According to r²SCAN ΔSCF on r²SCAN+rVV10 geometries, an N atom (bonded to H and 2 C, and to Ga of the surface; donating an H bond to N) of intact adsorbed HNMe2 on clean (10-10) surface of GaN (coverage = 1.01/nm2) (remark: not checked against measurements) has a N 1s XPS binding-energy shift relative to N bonded to H and 2 C in HNMe2 vapour of 0.46 eV, an initial-state part of the N 1s shift (relative to N bonded to H and 2 C in gaseous HNMe2) of 2.61 eV and a final-state (screening) part of the N 1s shift (relative to N bonded to H and 2 C in gaseous HNMe2) of -2.15 eV.

According to PBE0-D3(BJ) on r²SCAN+rVV10 geometries, the reaction Si-O + CH3OH → Si-OCH3 + H-O of one molecule with one Si-O bond in amorphous La2Si2O7 (at the bond with the lowest transition state found) (remark: barely checked against measurements; a learned potential made the glass; probably about 0.2 eV too low, to judge by coupled cluster on molecules; the search is unsure in glasses with a metal; the molecule may have easier ways to react; includes the molecule's move from another atom, where it may react more easily) has a barrier height from the molecule's lowest-energy configuration adjacent to the bond of 1.09 eV.

According to r²SCAN+rVV10//rev-vdW-DF2, the reaction TiCpCl3(g) + 2 (CH3)3CNH2(g) → TiN(s) + CpH(g) + CH3C(CH2)CH3(g) + CH3C(CH3)NH(g) + CH3(g) + 3 HCl(g) (remark: this method missed its lab check, putting depositions too far uphill) has an electronic energy of reaction of 5.83 eV, a reaction free energy at 200 °C with each gas at 1 bar of 2.31 eV, a reaction free energy at 300 °C with each gas at 1 bar of 1.71 eV and a reaction free energy at 400 °C with each gas at 1 bar of 1.12 eV.

At the r²SCAN on HSE06 geometries level, a Hf_Al-V_N pair in wurtzite AlN (charge +1, spin 1/2, about Cs symmetry, nucleus: N with 4 Al at 1.88 to 1.91 Å, 3.57 Å from the atom with the most spin, mean of 2 alike) shows a ¹⁴N nuclear quadrupole coupling constant of 0.48 MHz and an integrated spin magnetization in the atom's Voronoi volume of 0.015 electrons.

According to HSE06 ΔSCF on r²SCAN+rVV10 geometries, a Hf atom (bonded to 4 Cl, and to 2 N of the surface) of intact adsorbed HfCl4 on bare β-Si3N4(10-10) (coverage 0.76 per nm²) (remark: its lab check passed, but had no case like this; partly dissociated, with a bond stretched by over 18%; its calibration, in a metal, may not carry over; at best metastable, as a reacted form is lower; less sure, as electrons probably drifted into a level that the hole pulls down; less sure for a transition metal in a compound) has a Hf 4f7/2 binding energy (referenced to the vacuum level of the adsorbate-free surface, calibrated to one measured line) of 24.17 eV.

At the DFT (LDA) level, a 6-layer stack of BN in Ab Bc Ca Ab Bc Ab stacking (anion positions in capital letters, lowest atomic plane first) (remark: not checked against measurements) shows a vertical distance between the adjacent surface atomic planes of layers 1 and 2, counted from the bottom of 3.228 angstrom, a vertical distance between the adjacent surface atomic planes of layers 2 and 3, counted from the bottom of 3.233 angstrom, a vertical distance between the adjacent surface atomic planes of layers 3 and 4, counted from the bottom of 3.233 angstrom, a vertical distance between the adjacent surface atomic planes of layers 4 and 5, counted from the bottom of 3.232 angstrom and a vertical distance between the adjacent surface atomic planes of layers 5 and 6, counted from the bottom of 3.227 angstrom.

At the DFT-HSE06 level, Ga on Mg's site next to Li on Mg's site in MgO (space group Fm-3m) (charge -1, spin 1/2, about C2v symmetry, nucleus: O with 5 Mg at 2.02 to 2.10 Å, 2.34 Å from the atom with the most spin, mean of 2 alike) (remark: this charge is never the stable one) shows an isotropic part of the ¹⁷O hyperfine tensor of -125 MHz, an axial component of the ¹⁷O hyperfine tensor, (A∥ − A_iso)/2 of -11.4 MHz, a ¹⁷O nuclear quadrupole coupling e²Qq/h of -0.23 MHz, a quadrupolar asymmetry parameter η_Q of 0.48, an integrated spin magnetization in the atom's Voronoi volume of 0.083 electrons and a l = 0 projected spin population in the atom's PAW sphere of 0.014 electrons.

According to DFT-HSE06, In_P in zinc-blende InP (total spin moment of 0 μB in the +4 charge state and 1 μB in the +3 charge state) (remark: one charge is never the lowest (negative U); the carrier changes its orbital on the way; from an extrapolated curve; such barriers missed their lab check, and real ones can be far lower) has a classical barrier to electron trapping by the defect in charge state +4, from configuration-coordinate curves of 0.12 eV.

At the DFT-PBEsol level, Y_Co in fluorite-type CoSi2 (space group Fm-3m) (remark: not checked against measurements) shows a lowest eigenvalue of the elastic dipole tensor (positive for lattice expansion) of 22.0 eV, an intermediate eigenvalue of the elastic dipole tensor (positive for lattice expansion) of 27.1 eV and a maximum eigenvalue of the elastic dipole tensor P_ij (positive = expansive) of 27.8 eV.

At the r²SCAN+rVV10 level, an adsorbed Rh cluster of 6 atoms on alpha-cristobalite SiO2 (101) having 4.9 NH2 sites per nm² (most stable of the structures adsorbed flat) (remark: may include a change of the surface itself; the surface is metastable, as it has a lower form; the flat form isn't level) shows a smallest Rh-Rh separation within the cluster of 2.36 angstrom, a d_min to surface N of 1.98 angstrom, a net Bader charge of the cluster of -0.17 e, a cluster-projected net spin moment, Hirshfeld scheme of 2.0 μ_B and an E_adh (vs. isolated cluster at its as-adsorbed geometry, positive if bound) of 3.80 eV.

At the DFT-r2SCAN level, InGaZnO4 (space group R3m) with 4% Hf substitution on the Zn sublattice (4.9×10²⁰ cm⁻³) (Ga/Zn layer-ordered crystal, periodic neutral dopants, pristine r2SCAN cell, no SOC) (remark: the same calculation in HSE06 missed its lab check) shows a calculated ΔE_g on doping (host-like band edges) of -0.007 eV.

According to DFT-r2SCAN, the chlorine-on-oxygen substitutional defect in amorphous indium-gallium-zinc oxide (In:Ga:Zn molar ratio of 2:1:1) (in place of an O atom that was bonded to four In atoms at 2.10, 2.17, 2.19 and 2.38 Å) (remark: a learned potential made the glass; not checked against measurements; one site in one model; may include the glass's own relaxation) has a Fermi level, counted upwards from the conduction band minimum, at which the ion takes two electrons and parts into a neutral O vacancy and a distant ion (charge +1) of 0.96 eV.

At the RPBE on rescaled r²SCAN geometries level, P trapped at a vacancy of Si in ZrSi2 (space group Cmcm) (energetically most favorable Si site, P adjacent to 2 Si and 6 Zr, including the cost of creating the vacancy, PH3 as P source with H2 as by-product, elemental Si reference) (remark: not checked against measurements) shows a solution energy without ZPE correction of 0.17 eV and a solution energy E_sol with r²SCAN ZPE of -0.01 eV.

According to harmonic transition-state theory on r²SCAN+rVV10//rev-vdW-DF2, the formation of Mo(NH)F3* and HF* from Mo(NH)F4* and H* on the (001) facet of β-Mo2N terminated by both molybdenum and nitrogen (remark: the same calculation in rev-vdW-DF2 missed its lab check on barriers; a lower minimum than the products' lies just after the saddle; only an estimate, as no saddle converged) has a 300 °C reverse rate constant per site at unit coverages, log10(k/s⁻¹) of 4.7.

At the DFT-HSE06 level, Cu on Y's site in cubic Y2O3 (space group Ia-3) (charge -1, spin 1/2, on the Y site with 6 O at a mean 2.28 Å, about C1 symmetry, nucleus: O with 1 Cu at 2.07 Å and 3 Y at 2.28 to 2.37 Å, 2.07 Å from the atom with the most spin, mean of 2 alike) shows a N_p↑ − N_p↓ in the atom's PAW sphere of 0.054 electrons.

According to LC-ωPBE-D3(BJ)/SMD//B3LYP-D4, the aqueous-phase reaction between H2O and Si(OH)3(CF3) forming CHF3 and Si(OH)4 (1 mol dm⁻³ in pure water, undissociated forms, no explicit solvent) (remark: checked against only a few measurements) has a Δ_rG(25 °C) of -134.4 kJ/mol.

According to DFT-r2SCAN, Si_P-doped InAlP2 (P-4m2) at 6.25% site fraction, 1.4×10²¹ Si/cm³ (ordered alloy, periodically repeated neutral dopants, lattice constants fixed at the undoped r2SCAN values, no SOC) (remark: the same calculation in HSE06 missed its lab check) has an optical (conductivity) effective mass of holes in the c direction (undoped host, RBA, same carrier density) of 0.723 m_0 and an optical mass m*_opt normal to c (undoped host, rigid bands, same hole concentration) of 0.680 m_0.

At the r²SCAN on r²SCAN+rVV10 geometries level, an F atom (bonded to Mo; accepting an H bond from O) of intact adsorbed MoF6 on HfO2(-111) (monoclinic, hydroxylated, 2.3 terminal OH + 2.3 bridging OH + 2.3 H2O per nm²) (coverage = 0.76/nm2) (remark: a bond of the surface opens) shows a F Bader charge (ground state) of -0.55 e.

According to HSE06 on r²SCAN+rVV10 geometries, antipolar orthorhombic (Pbca) ZrO2 with Al on 6.25% of the cation sites and compensating vacancies on 1.56% of the O sites, with the dopants filling adjacent cation planes in turn, normal to the polar phase's c axis (stress-free, Zr30Al2O63 cell) (remark: not checked against measurements) has an energy relative to the polar o-phase (Pca2_1) of 11.6 meV per formula unit.

According to HISS, interstitial H near the interface of amorphous HfO2 on monolayer WS2 (0.4 Å into the monolayer WS2 from interface 1, bonded to 1 O at charge +1, bonded to 1 Hf at charge -1) (remark: one site in one model; one charge is only metastable; its depth differs with its charge; the same calculation in HSE06 missed its lab check) has a thermodynamic charge transition level ε(+1/-1) relative to the valence band maximum of monolayer WS2 of 2.43 eV.

At the ωB97M-V//r²SCAN+rVV10 level, SiMe3(OH) adsorbed on bare monoclinic ZrO2(-111) (coverage 0.75 per nm², reacted: split into SiC3H9O (on Zr) and H (on O), 1 O-H bond opened) (remark: not checked against measurements; other products may be lower) shows a reactive adsorption energy from the gas (negative if exothermic) of -2.22 eV.

According to r²SCAN ΔSCF on r²SCAN+rVV10 geometries, an F atom (bonded to Si of the surface; one of 2 alike) of reacted ClF3 (split into ClF (with no bond to the surface) and 2 × F (on Si)) on Si(111) slab with every first-layer Si singly terminated by H (coverage = 0.87/nm2) (remark: not checked against measurements; other products may be lower) has a F 1s core-electron binding-energy shift relative to molecular ClF3 in the gas phase, F bound to Cl, mean over 3 atoms of -3.04 eV, an initial-state part of the F 1s BE shift, referenced to F bonded to Cl in gaseous ClF3, mean over 3 such atoms of -1.57 eV and a fluorine 1s shift, final-state (screening) part, relative to F bonded to Cl in gaseous ClF3, averaged over 3 such atoms of -1.47 eV.

According to DFT-r2SCAN, an O atom (bonded to 3 In and 1 Zn; 2.79 Å from the defect) at an O vacancy with one H 2.7 Å away (charge -1; as H on metal; the missing O was bonded to 3 In and 1 Zn; the metals nearest to the vacant site are In at 1.5 Å, In at 2.1 Å, Zn at 2.2 Å, In at 2.4 Å and In at 3.7 Å) in a-In-Zn-O (cation ratio In:Zn = 2:1) (remark: such values missed their lab check; a learned potential made the glass; it may ionize in a larger cell; metals trap two of the electrons, and in HSE06 such forms are almost never as stable as charge +1) has a nuclear quadrupole coupling constant C_Q of ¹⁷O of -2.12 MHz and a η_Q of 0.75.

At the rev-vdW-DF2//r²SCAN+rVV10 level, the etch step F(g) → F (on its neighbour Si), with the surface's C-Si parted (the first reaction of F• near the C-Si back bond of (*Si)3CF) on 4H-SiC(000-1), with one F on each top C atom (0.98 nm² cell) (remark: not checked against measurements; on the hexagonally stacked one of this polytype's two terraces) shows an E_ads before reaction (negative = bound) of -0.26 eV and a reaction energy referenced to the separated reactants of -2.50 eV.